{"formula": "CdHg₂STe₂", "sg": "Imm2", "xc": "Stillinger-Weber (force field)", "Hill shear modulus [GPa]": 18.49, "modulus of elasticity (Hill average) [GPa]": 49.10, "Poisson's ratio (Voigt–Reuss–Hill average)": 0.328, "longitudinal wave speed c_L in a polycrystal [km s⁻¹]": 3.154, "v_t (polycrystal) [km s⁻¹]": 1.597, "θ_D from the mean sound velocity [K]": 170.5}